{"formula": "Al1 Ir4", "sg": "No. 87", "xc": "SevenNet-l3i5 (machine-learned potential)", "remark": "without LO-TO splitting", "highest-frequency Γ mode without LO–TO splitting [1/cm]": 266}
{"formula": "Al1 Co2 Si1", "sg": "No. 123", "xc": "r²SCAN", "remark": "without LO-TO splitting", "highest-frequency Γ mode without LO–TO splitting [1/cm]": 412}
{"formula": "Ag1 Pd8 Zn2", "sg": "No. 71", "xc": "GGA-PBEsol", "remark": "without LO-TO splitting", "highest-frequency Γ mode without LO–TO splitting [1/cm]": 236}
{"formula": "GaAl4N5", "sg": "I4/m", "xc": "PET-OMat-S (machine-learned potential)", "remark": "without LO-TO splitting", "highest-frequency Γ mode without LO–TO splitting [1/cm]": 676}
{"formula": "Mn4FePtNi4", "sg": "P4mm", "xc": "PET-OMat-S (machine-learned potential)", "remark": "doubtful: it relaxed to a cell whose proportions differ from the given one's by over 8%; without LO-TO splitting", "highest-frequency Γ mode without LO–TO splitting [1/cm]": 261}
{"formula": "Co1 Rh1 Ta4", "sg": "No. 124", "xc": "PET-OMat-S (machine-learned potential)", "remark": "without LO-TO splitting", "highest-frequency Γ mode without LO–TO splitting [1/cm]": 322}
{"formula": "As1 F1 La1 Rh1", "sg": "No. 129", "xc": "GGA-PBEsol", "remark": "without LO-TO splitting", "highest-frequency Γ mode without LO–TO splitting [1/cm]": 266}
{"formula": "Bi1 Se5 Y6", "sg": "No. 12", "xc": "GGA-PBEsol", "remark": "without LO-TO splitting", "highest-frequency Γ mode without LO–TO splitting [1/cm]": 228}
{"formula": "In2 Sb1 Se1", "sg": "No. 123", "xc": "MACE-MPA-0 (machine-learned potential)", "remark": "without LO-TO splitting", "highest-frequency Γ mode without LO–TO splitting [1/cm]": 117}
{"formula": "Cs2 S3 Te1 Y2", "sg": "No. 156", "xc": "GGA-PBEsol", "remark": "without LO-TO splitting", "highest-frequency Γ mode without LO–TO splitting [1/cm]": 280}
{"formula": "Co1 Ga1 Nb1 Rh1", "sg": "No. 216", "xc": "PET-OMat-S (machine-learned potential)", "remark": "without LO-TO splitting", "highest-frequency Γ mode without LO–TO splitting [1/cm]": 185}
{"formula": "Ag1 La1 S1 Sr1 Te2", "sg": "No. 63", "xc": "GGA-PBEsol", "remark": "without LO-TO splitting", "highest-frequency Γ mode without LO–TO splitting [1/cm]": 241}
{"formula": "Au1 Sr2", "sg": "No. 58", "xc": "SevenNet-l3i5 (machine-learned potential)", "remark": "without LO-TO splitting", "highest-frequency Γ mode without LO–TO splitting [1/cm]": 106}
{"formula": "Ag3 In2 Sn2", "sg": "No. 12", "xc": "PET-MAD-S 1.6 (machine-learned potential)", "remark": "without LO-TO splitting", "highest-frequency Γ mode without LO–TO splitting [1/cm]": 149}
{"formula": "Cu1 In4 Pd5", "sg": "No. 123", "xc": "GGA-PBEsol", "remark": "without LO-TO splitting", "highest-frequency Γ mode without LO–TO splitting [1/cm]": 185}
{"formula": "As1 Fe2 N1 Sr1", "sg": "No. 63", "xc": "r²SCAN", "remark": "without LO-TO splitting", "highest-frequency Γ mode without LO–TO splitting [1/cm]": 837}
{"formula": "Co1 Ga1 Mn1 Pt1", "sg": "No. 216", "xc": "PET-OMat-S (machine-learned potential)", "remark": "without LO-TO splitting", "highest-frequency Γ mode without LO–TO splitting [1/cm]": 232}
{"formula": "Ti5Co4Cu", "sg": "P4/mmm", "xc": "EAM (force field)", "remark": "without LO-TO splitting", "highest-frequency Γ mode without LO–TO splitting [1/cm]": 268}
{"formula": "Hf2 Mg1 Ni2", "sg": "No. 127", "xc": "MACE-MPA-0 (machine-learned potential)", "remark": "without LO-TO splitting", "highest-frequency Γ mode without LO–TO splitting [1/cm]": 236}
{"formula": "C5 Hf1 Ti4", "sg": "No. 139", "xc": "GGA-PBEsol", "remark": "without LO-TO splitting", "highest-frequency Γ mode without LO–TO splitting [1/cm]": 682}
{"formula": "As2 Ba1 Se6 Te2", "sg": "No. 2", "xc": "PET-OMat-S (machine-learned potential)", "remark": "without LO-TO splitting", "highest-frequency Γ mode without LO–TO splitting [1/cm]": 257}
{"formula": "Ca3 Ni1 Pd1", "sg": "No. 11", "xc": "PET-OMat-S (machine-learned potential)", "remark": "without LO-TO splitting", "highest-frequency Γ mode without LO–TO splitting [1/cm]": 279}
{"formula": "Mo4 V1 W8", "sg": "No. 166", "xc": "GGA-PBEsol", "remark": "without LO-TO splitting", "highest-frequency Γ mode without LO–TO splitting [1/cm]": 284}
{"formula": "Ta2VMo3", "sg": "P4/mmm", "xc": "PET-MAD-S 1.6 (machine-learned potential)", "remark": "without LO-TO splitting", "highest-frequency Γ mode without LO–TO splitting [1/cm]": 252}